First-principles data

Crystal	Space group	Case	Theory	Remark	Result
Al3GaO6	Pc, monoclinic	-	DFT-r2SCAN	-	minimum distance from O to its nearest neighbors 1.848 Å; maximum first-shell O–neighbour separation r_max 2.155 Å
NaZnAsO4 (sodium zinc arsenate)	I-4, tetragonal	-1% uniaxial strain along [100]	DFT-r2SCAN	doubtful: two programs disagree under PBEsol	minimum distance from O to its nearest neighbors 1.692 Å; maximum first-shell O–neighbour separation r_max 1.693 Å
CaPtAs2O8	C2/m, monoclinic	-1% biaxial strain in the (001) plane	DFT-r2SCAN	doubtful: two programs disagree under PBEsol	minimum distance from O to its nearest neighbors 1.646 Å
GaNbO4 (gallium niobate)	C2/m, monoclinic	-	DFT-r2SCAN	-	minimum distance from O to its nearest neighbors 1.795 Å; maximum first-shell O–neighbour separation r_max 2.188 Å
La6Te4SO	C2/m, monoclinic	-	DFT-r2SCAN	-	minimum distance from O to its nearest neighbors 2.669 Å; maximum first-shell O–neighbour separation r_max 2.761 Å
β-vanadia	-	+2.4% uniaxial strain along [100]	r2SCAN+D3(BJ)	doubtful	minimum distance from O to its nearest neighbors 1.560 Å
YInGe2O7	C2, monoclinic	-	DFT-r2SCAN	-	minimum distance from O to its nearest neighbors 1.741 Å; maximum first-shell O–neighbour separation r_max 1.765 Å
Ba2IrNiO6	Fm-3m, cubic	-	DFT-HSE06	doubtful: two programs disagree under PBEsol	minimum distance from O to its nearest neighbors 1.925 Å; maximum first-shell O–neighbour separation r_max 2.093 Å
Ta2O5 (tantalum(V) oxide)	Pmmn, orthorhombic	+2% uniaxial strain along [001]	DFT-r2SCAN	doubtful: two programs disagree under PBEsol	minimum distance from O to its nearest neighbors 1.824 Å
AlAsO4 (aluminium arsenate)	I-4, tetragonal	+1% biaxial strain in the (001) plane	DFT-HSE06	doubtful: two programs disagree under PBEsol	minimum distance from O to its nearest neighbors 1.675 Å
α-Zn2V2O7	C2/c	-	DFT-r2SCAN	-	minimum distance from O to its nearest neighbors 1.659 Å; maximum first-shell O–neighbour separation r_max 1.772 Å
Mg2Sc2MoWO8	C2/m, monoclinic	-	DFT-HSE06	not the ground state	minimum distance from O to its nearest neighbors 1.961 Å; maximum first-shell O–neighbour separation r_max 2.140 Å